When Ca substituting for Ir in MoIr3 (P63/mmc) (1 in 18) is calculated with vdW-DF3-opt1 (remark: doubtful: it includes the strain energy of another functional's geometry), the substitution energy is 2.4 eV.